Calculated properties

[r2SCAN+rVV10] NaTl2NpCl8 in P2/m: ΔE_f = -1.66 eV atom⁻¹
[r2SCAN+rVV10] LaAu2Bi in P63/mmc: ΔE_f = -0.78 eV atom⁻¹
[r2SCAN+U] CuPbTe2O7 in Pbcm: ΔE_f = -1.19 eV atom⁻¹
[r2SCAN+U] PbCd2Ni2O6 (lead cadmium nickel oxide) in C2/m: ΔE_f = -1.18 eV atom⁻¹
[r2SCAN+U] PaPu6O12 in R-3: ΔE_f = -3.67 eV atom⁻¹
[r²SCAN] Y2Pd5Ge2 (yttrium palladium germanide) in P4/mmm: ΔE_f = -0.87 eV atom⁻¹
[r²SCAN] La2Pd4AuGe3 (lanthanum palladium gold germanide) in P-4m2: ΔE_f = -0.81 eV atom⁻¹
[r²SCAN] MnIr3 in Pm-3m: ΔE_f = -0.22 eV atom⁻¹
[r²SCAN] Ta5GaGe2 (tantalum gallium germanide) in I4/mcm: ΔE_f = -0.42 eV atom⁻¹
[r²SCAN] intermetallic Ti3FePd12 in P-6m2: ΔE_f = -0.54 eV atom⁻¹
[r²SCAN] Pd2Pt5Cu2 in C2/m: ΔE_f = -0.08 eV atom⁻¹
[r²SCAN] intermetallic Ba8Ni2Cu in C2/m: ΔE_f = 0.09 eV atom⁻¹
[r2SCAN+rVV10] Rb2NpPuSe4 (rubidium neptunium plutonium selenide) in P2/m: ΔE_f = -1.81 eV atom⁻¹
[r²SCAN] intermetallic CaCu2Ga2 in P4/nmm: ΔE_f = -0.34 eV atom⁻¹
[r²SCAN] CeHoZn2As2O2 in P4mm: ΔE_f = -2.03 eV atom⁻¹
[r²SCAN] Rb2KGa3F12 in R-3m: ΔE_f = -3.02 eV atom⁻¹
[r²SCAN] Sr3Ga3Si (strontium gallium silicide) in C2/m: ΔE_f = -0.46 eV atom⁻¹
[r²SCAN] CrAcOSe2 in C2/m: ΔE_f = -2.15 eV atom⁻¹
[r²SCAN] NiCaAsN in P4/nmm: ΔE_f = -0.76 eV atom⁻¹
[r²SCAN] Ba2AgMoO6 (barium silver molybdenum oxide) in C2/m: ΔE_f = -2.24 eV atom⁻¹
[r²SCAN] NaCuC2 (sodium copper carbide) in P4/mmm: ΔE_f = 0.28 eV atom⁻¹
[r²SCAN] intermetallic PdPt4 in Immm: ΔE_f = -0.02 eV atom⁻¹
[r²SCAN] Ca2O2H2IBr in Cm: ΔE_f = -2.09 eV atom⁻¹
[r2SCAN+U+rVV10] NaFe2Cl6 (sodium iron chloride) in C2: ΔE_f = -1.27 eV atom⁻¹
[r²SCAN] MnPtPaO6 (manganese platinum protactinium oxide) in C2/c: ΔE_f = -2.14 eV atom⁻¹
[r²SCAN] SrCa2Ge6 (strontium calcium germanide) in P6/mmm: ΔE_f = -0.42 eV atom⁻¹
[r2SCAN+rVV10] C13H12BrF3O2 in P21: ΔE_f = -0.38 eV atom⁻¹
[r²SCAN] intermetallic Y4RhZn2Al in R-3m: ΔE_f = -0.54 eV atom⁻¹
[r²SCAN] YRhSi (yttrium rhodium silicide) in P4/nmm: ΔE_f = -1.07 eV atom⁻¹
[r²SCAN] intermetallic La3In in P63/mmc: ΔE_f = -0.39 eV atom⁻¹
[r²SCAN] Ta3Si in P42/n: ΔE_f = -0.48 eV atom⁻¹; vs lab value: formation enthalpy = -154 kJ/mol, or -0.399 eV/atom (298 K)
[r²SCAN] Ca2Mg6Ge3 in P-62m: ΔE_f = -0.34 eV atom⁻¹